{"compound": "bixbyite Ni2O3", "method": "OFR2", "mean atomic volume [A^3/atom]": 9.1}
{"compound": "Se2F", "space_group": "C2/m", "method": "DFT (LDA)", "Hill-averaged Poisson ratio": 0.278}
{"compound": "Ba3GeS4", "space_group": "P4/mmm", "method": "TASK", "directionally averaged hole effective mass (harmonic mean) [m0]": 0.369, "median ħω of optical transitions [eV]": 5.038}
{"compound": "ZrVNi2Ge4", "space_group": "P4mm", "method": "DFT-r2SCAN", "magnetic moment per atom [μ_B/atom]": 0.21}